TiNiSi-type NiMnGe, (010) surface, 5.4 Å film by DFT (PBEsol) => E_vac − EF 4.69 eV
orthorhombic GaCrMn (Fmm2, no. 42) by MACE-MPA-0 (machine-learned potential) => mixing enthalpy with respect to I4/mmm Mn2Ga and I4/mmm Cr2Ga -25.51 meV/atom